Calculations on PbSiGe4 in #9 with LDA (remark: doubtful: it includes the strain energy of another functional's geometry) yield a mixing enthalpy with respect to Imm2 PbGe2 and Imm2 SiGe2 of 13.66 meV per atom.